Within PBEsol, the (100) surface plane of CuNiCoRu in No. 119 (film 5.3 angstroms in thickness) is found to have a work function of 5.05 eV.
The (11-20) surface plane of ordered W0.5Mo0.5N in No. 156 (film 5.6 angstroms in thickness) was studied in PBE, where its work function equals 4.04 eV.
Within PBE+D3(BJ), a sheet of MoSeTe in Pmn21 (2 layers) (remark: doubtful) is found to have a work function of 4.32 eV.
The (10-10) surface of alpha-Ta2C in P-3m1 (10.7 Å film) was studied in rev-vdW-DF2, where its work function equals 3.91 eV.